Relaxed structures from a DFT study of a Si dangling bond (backed by three Si) near the interface of Al2O3 on Si(001)

They can include metastable forms and reference structures, such as a clean host or a free molecule. Learned potentials proposed many of the starting structures, and made any amorphous part.

A reaction's end (Al54ClH5O94Si104), relaxed in r2SCAN:
258
Lattice="10.8885 0 0 0 10.8885 0 0.0498 0.3116 31.9149" pbc="T T T"
O 1.461 4.249 0.039
O 9.901 1.83 0.144
O 4.061 7.045 0.165
Si 5.991 10.444 0.448
Si 0.267 5.317 0.523
Si 8.409 2.618 0.587
Si 5.14 5.875 0.552
Si 7.72 8.755 0.617
Si 2.566 3.184 0.706
Si 3.039 8.194 0.716
Si 10.765 0.511 0.809
Si 6.869 1.345 1.815
Si 6.814 6.98 1.85
Si 9.565 4.232 1.884
Si 1.386 6.955 1.857
Si 4.281 9.709 1.947
Si 9.488 9.72 1.88
Si 4.114 4.324 1.998
Si 1.475 1.606 2.064
Si 5.533 2.836 3.158
Si 8.216 5.634 3.192
Si 0.027 8.342 3.186
Si 8.189 0.145 3.344
Si 2.868 0.168 3.272
Si 2.722 5.649 3.334
Si 5.52 8.3 3.34
Si 0.009 2.921 3.351
Si 6.865 4.231 4.548
Si 4.184 1.548 4.627
Si 9.567 6.989 4.59
Si 1.422 9.689 4.565
Si 9.556 1.525 4.672
Si 1.387 4.273 4.686
Si 4.112 6.981 4.67
Si 6.864 9.657 4.702
Si 5.496 5.579 5.948
Si 0.067 0.151 5.96
Si 5.5 0.169 6.015
Si 2.778 2.884 5.982
Si 8.194 2.905 5.989
Si 0.024 5.642 6.002
Si 2.751 8.349 5.99
Si 8.235 8.308 6.02
Si 1.411 1.511 7.34
Si 4.137 4.246 7.33
Si 6.846 6.936 7.343
Si 9.602 9.693 7.342
Si 6.857 1.536 7.37
Si 9.56 4.26 7.351
Si 1.403 6.989 7.361
Si 4.113 9.695 7.356
Si 2.751 0.151 8.718
Si 8.239 0.162 8.704
Si 0.034 2.875 8.694
Si 5.478 2.9 8.706
Si 2.78 5.605 8.692
Si 8.206 5.602 8.722
Si 0.051 8.348 8.717
Si 5.483 8.316 8.696
Si 4.118 1.524 10.041
Si 1.403 4.243 10.038
Si 6.867 9.679 10.045
Si 9.574 1.519 10.099
Si 6.847 4.24 10.078
Si 4.136 6.951 10.078
Si 9.565 6.996 10.056
Si 1.391 9.69 10.104
Si 5.518 0.187 11.369
Si 2.741 2.858 11.393
Si 8.175 2.866 11.449
Si 0.04 5.625 11.374
Si 2.756 8.302 11.429
Si 8.207 8.33 11.446
Si 0.027 0.15 11.487
Si 5.533 5.619 11.451
Si 4.157 4.184 12.701
Si 9.536 4.301 12.716
Si 4.178 9.695 12.678
Si 1.4 1.529 12.818
Si 6.826 1.489 12.843
Si 1.375 6.94 12.79
Si 6.899 6.973 12.863
Si 9.516 9.688 12.861
Si 2.814 5.524 14.015
Si 10.836 2.949 14.066
Si 5.519 8.427 14.108
Si 2.847 10.995 14.068
Si 5.442 2.865 14.172
Si 8.265 5.577 14.238
Si 10.868 8.279 14.177
Si 8.143 0.151 14.284
Si 4.138 6.979 15.266
Si 1.435 4.197 15.374
Si 1.427 9.679 15.377
Si 9.488 1.665 15.528
Si 6.816 4.199 15.543
Si 4.091 1.476 15.564
Si 9.587 6.945 15.697
Si 6.757 9.684 15.723
Si 0.45 0.611 16.419
Si 2.151 2.287 16.576
Si 2.659 8.141 16.626
Si 5.67 5.905 16.651
Si 0.506 5.806 16.768
Si 7.94 2.73 17.048
Si 7.957 8.099 17.037
Si 5.58 0.43 17.095
O 1.561 7.018 17.175
O 6.834 6.904 17.3
O 6.951 1.385 17.513
H 0.136 0.321 17.847
H 4.872 5.362 17.767
O 3.587 8.723 17.801
O 2.191 2.353 18.239
O 0.414 5.034 18.212
O 8.498 8.751 18.406
O 8.271 3.349 18.479
O 5.181 0.369 18.733
Al 1.062 3.623 19.247
Al 1.599 0.847 19.281
O 1.486 10.022 19.273
Al 7.008 0.886 19.41
Al 3.725 8.264 19.458
O 8.768 0.609 19.601
O 2.505 4.673 19.573
O 5.426 7.617 19.599
O 0.33 2.051 19.673
O 5.425 4.69 19.822
Al 1.16 6.045 19.751
O 7.914 5.618 19.856
Al 8.63 9.638 19.939
Al 6.252 6.157 20.029
O 2.243 7.472 20.004
Al 7.609 3.78 20.145
O 10.684 7.2 20.089
O 6.568 2.291 20.32
Al 0.846 8.777 20.349
O 6.891 10.168 20.329
Al 4.428 0.199 20.416
O 2.884 1.041 20.5
Al 9.819 1.606 20.621
Al 3.903 4.422 20.563
O 0.296 4.671 20.587
Al 9.11 6.638 20.698
O 4.273 9.393 20.71
O 10.159 9.62 20.8
Al 6.016 8.704 20.98
O 8.063 8.108 21.088
O 9.058 3.138 21.155
O 4.13 3.03 21.616
O 6.095 6.609 21.784
O 5.21 0.728 21.928
O 10.609 0.926 22.03
O 3.396 5.487 21.993
Al 2.821 1.89 22.055
Al 5.84 2.498 22.07
O 6.92 4.053 22.055
Al 10.421 4.441 22.141
O 1.367 9.203 22.104
O 9.076 5.695 22.226
O 1.528 3.089 22.378
Al 10.63 10.03 22.511
O 6.209 9.129 22.748
Al 4.641 6.45 22.753
O 7.359 1.666 22.91
Al 8.197 8.438 22.893
Al 6.655 10.928 22.904
Al 8.318 3.116 22.97
Al 2.166 4.629 22.969
O 0.71 5.591 23.066
Al 7.209 5.569 23.096
O 9.987 8.299 23.174
O 8.344 10.217 23.224
O 2.188 0.851 23.311
O 3.98 7.954 23.253
O 10.063 3.168 23.432
Al 2.429 8.765 23.393
Al 0.425 1.81 23.487
Al 10.904 6.993 23.942
O 5.283 2.725 23.962
O 5.476 5.557 23.991
O 7.641 7.138 23.958
O 10.728 10.814 24.237
O 7.954 4.352 24.305
Al 4.983 9.166 24.28
O 2.992 4.111 24.413
O 5.727 10.824 24.502
O 1.468 7.838 24.563
Al 4.743 4.193 24.724
O 3.21 9.729 24.734
Al 9.107 10.491 24.816
Al 2.157 0.449 25.064
Al 5.063 1.421 25.09
O 1.043 2.054 25.247
O 10.232 6.211 25.368
Al 8.858 5.093 25.586
Al 7.374 7.666 25.645
O 3.434 1.572 25.703
O 5.692 8.276 25.659
O 8.498 9.055 25.668
Al 2.289 3.168 25.847
O 8.533 0.608 26.175
Al 2.052 8.45 26.163
O 1.456 10.226 26.394
O 4.454 4.321 26.503
O 1.828 4.927 26.49
O 7.69 6.093 26.451
O 5.837 2.052 26.556
O 9.88 4.269 26.788
O 3.471 7.397 26.756
Al 0.278 5.732 26.903
Al 7.322 1.403 27.145
Al 3.352 5.668 27.08
O 0.85 7.54 27.195
Al 8.153 9.786 27.313
Al 5.157 8.072 27.429
Al 0.363 10.903 27.607
Al 4.673 2.833 27.701
O 2.66 2.883 27.739
O 7.252 8.284 27.694
O 9.935 9.717 27.84
Al 9.696 2.99 27.934
O 10.752 1.616 28.09
O 7.969 2.695 28.095
O 6.873 10.871 28.05
Al 7.591 6.582 28.187
O 5.649 6.513 28.286
Al 10.563 8.145 28.326
O 4.595 9.362 28.394
O 9.458 6.846 28.468
O 4.301 1.302 28.75
O 0.534 5.209 28.675
Al 2.558 1.485 28.912
O 3.302 5.216 28.867
O 1.651 10.835 28.929
O 5.614 3.717 28.974
Al 1.873 4.126 28.95
Al 5.362 10.724 29.078
O 7.969 5.233 29.315
Al 5.003 5.344 29.427
Al 7.33 3.612 29.528
Al 9.825 5.385 29.599
O 9.882 3.498 29.65
O 1.546 2.611 29.914
O 0.301 8.554 29.961
Cl 8.848 0.509 30.091
Al 10.68 1.964 30.209
Al 1.317 9.954 30.425
H 8.475 9.294 30.479
H 0.135 7.787 30.568
O 5.651 10.895 30.798
O 5.517 5.507 31.048
O 8.173 8.534 31.006
O 10.458 6.146 31.083
O 0.564 0.454 31.219
O 7.607 3.236 31.185
O 2.558 9.339 31.363
H 3.397 2.858 31.527

A reaction's end (Al54ClH3O93Si104), relaxed in r2SCAN:
255
Lattice="10.8885 0 0 0 10.8885 0 0.0498 0.3116 31.9149" pbc="T T T"
O 1.442 4.232 0.047
O 4.017 7.102 0.116
Si 8.362 2.583 0.542
Si 0.229 5.29 0.519
Si 5.081 5.921 0.53
Si 5.944 10.474 0.521
Si 10.682 0.439 0.668
Si 2.552 3.178 0.704
Si 3.02 8.258 0.724
Si 7.654 8.799 0.736
Si 6.848 1.361 1.848
Si 1.363 6.96 1.809
Si 9.549 4.171 1.87
Si 6.768 6.96 1.871
Si 9.484 9.703 1.891
Si 1.409 1.545 1.962
Si 4.086 4.344 1.988
Si 4.274 9.686 2.019
Si 5.497 2.852 3.163
Si 8.192 5.587 3.173
Si 0.016 8.311 3.179
Si 2.811 0.16 3.251
Si 10.875 2.859 3.321
Si 2.688 5.663 3.316
Si 8.182 0.143 3.351
Si 5.513 8.28 3.391
Si 4.137 1.543 4.606
Si 1.364 4.248 4.647
Si 6.84 4.22 4.558
Si 9.54 6.959 4.571
Si 1.394 9.674 4.563
Si 9.548 1.505 4.686
Si 4.081 6.96 4.685
Si 6.863 9.648 4.717
Si 0.05 0.129 5.972
Si 5.471 0.164 5.997
Si 2.753 2.88 5.973
Si 8.177 2.891 5.988
Si 5.475 5.566 5.958
Si 10.893 5.614 5.979
Si 2.728 8.34 5.992
Si 8.229 8.287 6.021
Si 1.397 1.501 7.337
Si 4.117 4.229 7.332
Si 9.544 4.246 7.347
Si 6.831 6.925 7.344
Si 1.381 6.966 7.35
Si 9.591 9.67 7.35
Si 6.834 1.522 7.362
Si 4.096 9.686 7.351
Si 2.74 0.143 8.716
Si 8.22 0.146 8.698
Si 0.019 2.863 8.692
Si 5.463 2.886 8.705
Si 2.763 5.593 8.688
Si 8.193 5.59 8.72
Si 0.04 8.326 8.719
Si 5.469 8.308 8.693
Si 4.108 1.511 10.043
Si 1.39 4.231 10.037
Si 6.853 9.667 10.046
Si 9.559 1.505 10.093
Si 6.836 4.228 10.075
Si 4.122 6.94 10.074
Si 9.553 6.981 10.059
Si 1.383 9.675 10.101
Si 5.509 0.177 11.371
Si 2.732 2.848 11.391
Si 8.165 2.855 11.447
Si 0.031 5.613 11.377
Si 5.523 5.61 11.448
Si 2.749 8.292 11.428
Si 8.198 8.319 11.445
Si 0.017 0.138 11.482
Si 4.15 4.174 12.699
Si 9.529 4.288 12.716
Si 4.172 9.684 12.68
Si 1.393 1.517 12.815
Si 6.82 1.479 12.845
Si 1.369 6.931 12.79
Si 6.892 6.963 12.862
Si 9.51 9.678 12.86
Si 2.811 5.516 14.014
Si 10.833 2.939 14.065
Si 5.517 8.42 14.109
Si 2.843 10.987 14.068
Si 5.437 2.857 14.172
Si 8.261 5.568 14.237
Si 10.866 8.272 14.177
Si 8.14 0.143 14.286
Si 4.137 6.97 15.264
Si 1.434 4.187 15.372
Si 1.424 9.672 15.379
Si 9.489 1.655 15.528
Si 6.813 4.19 15.543
Si 4.091 1.465 15.565
Si 9.587 6.936 15.696
Si 6.756 9.676 15.728
Si 0.448 0.603 16.427
Si 2.153 2.279 16.578
Si 2.663 8.136 16.624
Si 5.672 5.899 16.65
Si 0.511 5.801 16.767
Si 7.945 2.726 17.048
Si 7.961 8.091 17.038
Si 5.584 0.425 17.103
O 1.565 7.015 17.172
O 6.84 6.893 17.299
O 6.958 1.379 17.515
H 4.869 5.359 17.765
O 3.599 8.719 17.793
H 0.134 0.313 17.853
O 2.207 2.351 18.24
O 0.429 5.03 18.21
O 8.511 8.746 18.403
O 8.283 3.351 18.474
O 5.188 0.368 18.74
Al 1.621 0.851 19.289
Al 1.076 3.626 19.251
O 1.515 10.026 19.27
Al 7.025 0.884 19.414
Al 3.749 8.268 19.452
O 8.787 0.61 19.601
O 2.52 4.673 19.577
O 5.452 7.626 19.583
O 0.349 2.052 19.676
Al 1.18 6.049 19.749
O 5.442 4.7 19.818
O 7.938 5.622 19.854
Al 8.653 9.636 19.937
Al 6.276 6.165 20.016
O 2.266 7.474 19.999
Al 7.632 3.784 20.146
O 10.708 7.207 20.087
O 6.587 2.295 20.317
Al 0.873 8.782 20.349
O 6.913 10.164 20.324
Al 4.442 11.086 20.428
O 2.899 1.044 20.514
Al 9.837 1.604 20.625
Al 3.924 4.428 20.563
O 0.307 4.678 20.582
Al 9.138 6.637 20.701
O 4.294 9.39 20.712
O 10.187 9.631 20.796
Al 6.04 8.699 20.981
O 8.098 8.113 21.089
O 9.08 3.137 21.156
O 4.15 3.037 21.619
O 6.118 6.636 21.769
O 5.236 0.731 21.93
O 10.631 0.933 22.035
O 6.941 4.063 22.047
O 3.424 5.498 21.991
Al 2.832 1.908 22.061
Al 5.863 2.501 22.065
Al 10.454 4.44 22.146
O 1.398 9.216 22.102
O 9.101 5.693 22.228
O 1.544 3.115 22.376
Al 10.66 10.037 22.51
Al 4.668 6.468 22.742
O 6.239 9.139 22.744
O 7.382 1.671 22.902
Al 8.228 8.447 22.894
Al 6.688 10.932 22.907
Al 8.342 3.12 22.965
Al 2.192 4.647 22.969
O 0.737 5.606 23.057
Al 7.242 5.578 23.096
O 10.019 8.304 23.173
O 8.378 10.224 23.24
O 2.197 0.89 23.331
O 4.002 7.965 23.255
O 10.087 3.169 23.439
Al 2.449 8.773 23.4
Al 0.445 1.807 23.506
O 5.309 2.734 23.961
O 5.506 5.571 23.972
Al 10.924 6.993 23.95
O 7.675 7.148 23.957
O 10.774 10.825 24.238
O 7.97 4.346 24.3
Al 5.004 9.178 24.274
O 3.013 4.135 24.421
O 5.759 10.83 24.502
O 1.489 7.844 24.565
Al 4.773 4.209 24.703
O 3.227 9.757 24.72
Al 9.157 10.493 24.83
Al 2.172 0.447 25.085
Al 5.098 1.426 25.085
O 1.061 2.06 25.291
O 10.266 6.161 25.358
Al 8.888 5.059 25.587
O 5.729 8.288 25.639
O 3.469 1.579 25.696
Al 7.422 7.679 25.651
O 8.579 9.053 25.683
Al 2.333 3.167 25.847
O 8.584 0.616 26.183
Al 2.037 8.443 26.185
O 7.724 6.08 26.433
O 1.467 10.225 26.43
O 4.51 4.346 26.481
O 1.86 4.91 26.547
O 5.899 2.023 26.557
O 9.889 4.217 26.804
O 3.501 7.435 26.75
Al 0.286 5.752 26.924
Al 3.4 5.703 27.053
Al 7.374 1.369 27.172
O 0.845 7.52 27.17
Al 5.21 8.107 27.411
Al 8.256 9.753 27.354
O 7.286 8.276 27.634
O 2.76 2.888 27.733
Al 4.75 2.866 27.674
Al 0.435 10.857 27.732
O 9.969 9.713 27.941
Al 9.693 2.969 27.981
O 7.981 2.646 28.172
Al 7.64 6.582 28.159
O 7.073 10.884 28.207
O 10.639 1.514 28.324
O 5.687 6.548 28.268
O 9.5 6.835 28.441
O 4.714 9.418 28.386
Al 10.675 8.122 28.462
O 0.547 5.208 28.684
O 4.459 1.349 28.77
O 3.34 5.279 28.837
Al 2.73 1.533 28.945
Al 1.937 4.183 28.864
O 1.816 10.937 28.933
O 5.625 3.781 28.951
Al 5.484 10.745 29.128
O 7.986 5.229 29.295
Al 5.023 5.405 29.411
Al 7.308 3.64 29.52
Al 9.841 5.396 29.6
O 9.918 3.502 29.675
O 1.668 2.683 29.892
O 0.611 8.557 29.863
Al 10.869 2.067 30.163
Al 1.408 9.936 30.368
Cl 8.14 8.622 30.66
O 5.688 10.935 30.858
O 0.385 0.421 31.023
O 5.511 5.554 31.041
O 7.534 3.162 31.148
O 10.306 6.007 31.152
H 3.425 2.863 31.548
O 2.608 9.633 31.522
O 9.778 1.986 31.883

A reaction's end (Al54ClH5O94Si104), relaxed in HSE06:
258
Lattice="10.8885 0 0 0 10.8885 0 0.0498 0.3116 31.9149" pbc="T T T"
O 1.422 4.204 0.092
O 3.915 7.099 0.128
O 7.877 5.669 0.162
Si 8.353 2.592 0.546
Si 5.902 10.496 0.546
Si 0.235 5.27 0.553
Si 4.996 5.953 0.562
Si 10.66 0.456 0.676
Si 2.529 3.154 0.753
Si 2.963 8.27 0.771
Si 7.612 8.847 0.776
Si 6.745 6.957 1.843
Si 6.825 1.383 1.857
Si 9.518 4.174 1.9
Si 1.325 6.963 1.853
Si 9.453 9.734 1.923
Si 1.376 1.54 2.004
Si 4.052 4.348 2.014
Si 4.25 9.688 2.049
Si 5.484 2.872 3.184
Si 8.154 5.608 3.199
Si 10.864 8.325 3.209
Si 2.79 0.163 3.277
Si 10.861 2.879 3.347
Si 2.669 5.677 3.348
Si 8.159 0.179 3.374
Si 5.518 8.291 3.401
Si 4.119 1.559 4.62
Si 6.82 4.239 4.586
Si 9.505 6.972 4.598
Si 1.371 9.681 4.585
Si 9.528 1.531 4.71
Si 1.348 4.263 4.674
Si 4.072 6.988 4.698
Si 6.839 9.675 4.733
Si 0.03 0.145 5.985
Si 5.455 0.188 6.014
Si 2.74 2.895 5.991
Si 8.158 2.912 6.012
Si 5.453 5.587 5.974
Si 10.874 5.633 5.996
Si 8.205 8.313 6.038
Si 2.709 8.351 6.009
Si 1.382 1.515 7.348
Si 4.103 4.246 7.347
Si 6.818 1.54 7.381
Si 9.53 4.265 7.363
Si 6.813 6.945 7.356
Si 1.365 6.98 7.365
Si 4.081 9.704 7.36
Si 9.575 9.688 7.364
Si 2.727 0.159 8.724
Si 8.208 0.165 8.709
Si 5.451 2.906 8.718
Si 10.896 2.879 8.7
Si 2.75 5.609 8.699
Si 8.18 5.612 8.729
Si 0.028 8.344 8.729
Si 5.455 8.327 8.702
Si 4.097 1.526 10.049
Si 1.381 4.244 10.043
Si 9.551 1.521 10.1
Si 6.826 4.247 10.082
Si 4.112 6.956 10.079
Si 9.543 6.998 10.065
Si 1.374 9.691 10.107
Si 6.844 9.682 10.051
Si 5.503 0.194 11.371
Si 2.724 2.862 11.396
Si 8.158 2.873 11.447
Si 0.026 5.629 11.376
Si 2.742 8.309 11.43
Si 8.191 8.336 11.448
Si 10.9 0.155 11.485
Si 5.516 5.629 11.451
Si 4.146 4.189 12.697
Si 9.525 4.304 12.711
Si 4.169 9.699 12.677
Si 1.389 1.531 12.819
Si 6.815 1.497 12.84
Si 1.365 6.945 12.788
Si 6.888 6.978 12.862
Si 9.507 9.693 12.857
Si 2.809 5.531 14.009
Si 10.828 2.954 14.059
Si 5.515 8.434 14.104
Si 2.846 11.003 14.064
Si 5.437 2.877 14.166
Si 8.263 5.583 14.229
Si 10.865 8.286 14.17
Si 8.139 0.159 14.273
Si 4.142 6.977 15.261
Si 1.43 4.2 15.36
Si 1.432 9.679 15.366
Si 9.489 1.666 15.516
Si 6.821 4.205 15.533
Si 4.096 1.482 15.556
Si 9.591 6.949 15.686
Si 6.762 9.691 15.711
Si 0.458 0.617 16.399
Si 2.152 2.292 16.557
Si 5.687 5.915 16.643
Si 2.666 8.141 16.615
Si 0.514 5.812 16.759
Si 7.95 2.735 17.035
Si 7.97 8.11 17.021
Si 5.599 0.44 17.084
O 1.561 7.027 17.151
O 6.847 6.921 17.277
O 6.97 1.387 17.499
H 0.15 0.331 17.829
H 4.909 5.37 17.771
O 3.592 8.712 17.795
O 2.185 2.359 18.219
O 0.445 5.043 18.206
O 8.517 8.762 18.387
O 8.283 3.351 18.464
O 5.208 0.376 18.719
Al 1.078 3.626 19.243
Al 1.62 0.855 19.277
O 1.495 10.035 19.276
Al 7.035 0.889 19.397
Al 3.74 8.265 19.45
O 8.792 0.607 19.597
O 2.516 4.668 19.592
O 5.438 7.609 19.611
O 0.356 2.052 19.682
Al 1.173 6.045 19.745
O 5.432 4.697 19.821
O 7.932 5.613 19.855
Al 8.654 9.635 19.927
Al 6.272 6.153 20.039
O 2.255 7.474 19.994
Al 7.638 3.776 20.136
O 10.702 7.2 20.088
O 6.59 2.293 20.306
Al 0.865 8.779 20.344
O 6.918 10.168 20.311
Al 4.458 0.209 20.401
O 2.914 1.053 20.487
Al 9.842 1.598 20.621
Al 3.921 4.422 20.571
O 0.3 4.671 20.572
Al 9.132 6.632 20.695
O 4.297 9.405 20.685
O 10.178 9.62 20.8
Al 6.036 8.717 20.962
O 9.079 3.129 21.146
O 8.089 8.106 21.077
O 4.153 3.029 21.623
O 6.132 6.604 21.787
O 5.24 0.729 21.914
O 10.624 0.922 22.034
Al 2.84 1.892 22.047
O 6.947 4.05 22.044
O 3.43 5.489 22.001
Al 5.87 2.493 22.054
Al 10.451 4.438 22.135
O 1.389 9.199 22.101
O 9.102 5.69 22.221
O 1.555 3.098 22.376
Al 10.659 10.027 22.508
Al 4.677 6.457 22.747
O 6.234 9.133 22.728
O 7.383 1.663 22.893
Al 8.344 3.113 22.95
Al 8.223 8.437 22.881
Al 6.684 10.925 22.896
Al 2.195 4.632 22.965
O 0.741 5.593 23.045
Al 7.243 5.569 23.089
O 4.005 7.959 23.245
O 10.013 8.295 23.172
O 8.368 10.21 23.241
O 2.195 0.869 23.31
O 10.091 3.162 23.42
Al 2.447 8.757 23.39
Al 0.454 1.804 23.485
Al 0.038 6.982 23.932
O 5.315 2.722 23.958
O 5.508 5.56 23.981
O 7.673 7.142 23.951
O 10.774 10.807 24.234
O 7.982 4.341 24.29
Al 5.002 9.167 24.266
O 3.016 4.13 24.422
O 5.746 10.819 24.483
O 1.493 7.824 24.553
Al 4.778 4.194 24.696
O 3.216 9.735 24.715
Al 9.159 10.469 24.823
Al 2.157 0.43 25.065
Al 5.095 1.413 25.074
O 1.067 2.048 25.27
O 10.285 6.14 25.341
Al 8.899 5.054 25.573
Al 7.422 7.673 25.642
O 5.732 8.287 25.637
O 3.464 1.558 25.666
O 8.582 9.035 25.679
Al 2.355 3.134 25.828
O 8.568 0.584 26.178
Al 2.046 8.432 26.168
O 7.745 6.079 26.425
O 1.476 10.213 26.432
O 4.527 4.331 26.473
O 5.891 2.001 26.553
O 1.881 4.875 26.566
O 3.509 7.422 26.745
O 9.898 4.21 26.794
Al 0.308 5.737 26.898
Al 3.426 5.69 27.041
O 0.849 7.502 27.148
Al 7.367 1.347 27.164
Al 8.258 9.748 27.343
Al 5.224 8.103 27.414
O 7.291 8.268 27.63
O 2.788 2.86 27.71
Al 4.763 2.858 27.678
Al 0.45 10.837 27.741
O 9.973 9.702 27.919
Al 9.705 2.947 27.954
O 7.992 2.636 28.138
Al 7.653 6.577 28.146
O 7.076 10.875 28.212
O 10.649 1.5 28.312
O 5.702 6.537 28.265
Al 10.683 8.115 28.438
O 4.735 9.406 28.397
O 9.504 6.831 28.456
O 0.565 5.204 28.658
O 4.471 1.345 28.778
Al 1.952 4.17 28.795
O 3.357 5.258 28.816
Al 2.742 1.53 28.946
O 1.822 10.941 28.946
O 5.645 3.779 28.953
Al 5.491 10.737 29.148
O 7.995 5.224 29.296
Al 5.027 5.398 29.408
Al 7.337 3.613 29.498
O 9.923 3.495 29.643
Al 9.883 5.375 29.561
O 0.624 8.578 29.821
O 1.674 2.696 29.857
Al 10.881 2.068 30.154
Al 1.391 9.948 30.382
Cl 8.191 8.804 30.688
O 5.657 10.939 30.878
O 0.375 0.441 31.029
O 7.547 3.148 31.128
O 5.465 5.609 31.051
O 10.358 5.99 31.13
H 7.33 5.786 31.343
H 3.381 2.83 31.589
O 2.536 9.649 31.582
H 8.8 6.195 31.695
O 9.774 2.003 31.886
